Sr2WTiO6 (#12), -2.4% axial strain along [100] at fixed cross-section by PBEsol+DMFT -> largest lasting moment of a d shell in the paramagnet 0.087 μB, largest instantaneous moment of a d shell 1.302 μB, mass enhancement of the quasiparticles 1.055
Cd5Be2Se2Te5 (#160) by PBEsol -> volume 29.0 Å³/atom
Sc3GeN2 (#194), at p = 3 GPa by r²SCAN -> volume 13.8 Å³/atom
B6P3AsSb2 (#156) by HSE06 -> calculated smallest direct gap 1.987 eV